Computed values

formula, system, functional, remark, "Ga 2p chemical shift in binding energy, referenced to the average of all Ga sites in the defect-free film [eV]"
a-InGaZnO4 (cooling rate 270 K/ps), "Ga atom (neighbours O at 1.85, 1.89, 1.95 and 2.03 Å; H at 1.74 Å; nearest metal Ga at 2.88 Å; 1.74 Å from the defect) at an O vacancy holding two H (charge 0; as two H on metals; the missing O was bonded to 2 In and 2 Ga; nearest metals Ga at 1.8 Å, In at 2.1 Å, Ga at 2.4 Å, In at 2.5 Å and In at 3.6 Å)", r2SCAN ΔSCF, not checked against measurements; a learned potential made the glass, 0.17